First-principles data

- rhombohedral ordered Hg₀.₅Zn₀.₅S (R3m): GGA-PBEsol electron effective mass m* 0.06 m₀
- monoclinic PbSnI₄ (lead tin iodide) (P2/m): LDA electron effective mass m* 0.29 m₀
- monoclinic Ga₂In₃P₃As₂ (Cm): GGA-PBEsol electron effective mass m* 0.03 m₀
- hexagonal boron nitride (P6̄m2): GLLB-SC electron effective mass m* 0.82 m₀
- orthorhombic YAl₂InN₄ (yttrium aluminum indium nitride) (Pmmm): r²SCAN electron effective mass m* 0.18 m₀
- cubic Cs₂KGaCl₆ (cesium potassium gallium chloride) (F4̄3m): PBE+D4 electron effective mass m* 0.51 m₀
- Mg3ZnSi4O12 (C2): PBE+D3(BJ) electron effective mass m* 0.44 m₀
- monoclinic ZnPS₃ (C2/m): rev-vdW-DF2 electron effective mass m* 0.27 m₀
- α-germanium(II) selenide, two-dimensional structure, 2L: rev-vdW-DF2 (remark: doubtful) electron effective mass m* 0.17 m₀
- monoclinic MgCd₂Hg₃S₆ (magnesium cadmium mercury sulfide) (Cm): r²SCAN electron effective mass m* 0.10 m₀
- orthorhombic Sn₂SiHfO₈ (Pmmm): GGA-PBEsol electron effective mass m* 0.28 m₀
- β-GaSe (P63/mmc), sheet, 1 layer: PBE+D3(BJ) electron effective mass m* 0.16 m₀
- MoSeTe (P63mc), sheet, 2 layers: LDA electron effective mass m* 0.59 m₀
- SrCdF4 (P4/mmm): r²SCAN electron effective mass m* 0.50 m₀
- monoclinic Sn₂Zn₂CdMgO₈ (C2/m): PBEsol+U electron effective mass m* 0.18 m₀
- orthorhombic SnHf₂GeO₈ (Immm): GGA-PBE electron effective mass m* 0.35 m₀
- rhombohedral YInGa₂O₆ (yttrium indium gallium oxide) (R3): GGA-PBEsol electron effective mass m* 0.28 m₀
- beta-gallium monosulfide, two-dimensional structure, 4L: LDA electron effective mass m* 0.43 m₀
- cubic perovskite caesium lead triiodide: r²SCAN electron effective mass m* 0.18 m₀
- tetragonal ZnInGaTe₄ (zinc indium gallium telluride) (I4̄): rSCAN (remark: doubtful) electron effective mass m* 0.14 m₀
- K2Mg2SbAs (Imma): LDA electron effective mass m* 0.13 m₀
- GeSiO4 (C2): PBE+D3(BJ) electron effective mass m* 0.65 m₀
- monoclinic ordered Sn₀.₅Si₀.₅O₂ (C2): revPBE electron effective mass m* 0.68 m₀
- As2Se3 (C2/m), sheet, 1 layer: LDA electron effective mass m* 0.11 m₀